First-principles data

HfZr4Se10 (space group R-3m, No. 166); DFT-PBE; enthalpy of formation -1.0 eV atom⁻¹